crystal, symmetry, system, functional, remark, Hf-177 isotropic HFCC [MHz], axial hyperfine constant b of hafnium-177 with A∥ = a + 2b [MHz]
monoclinic HfO2, P21/c, "interstitial Ti, charge +3, spin 1/2, about C1 symmetry, nucleus: Hf with 7 O at 2.02 to 2.28 Å, 3.44 Å from the atom with the most spin", r2SCAN on HSE06 geometries, hardly checked against measurements for such a metal; the isotropic part lacks core polarization, 6.13, 0.31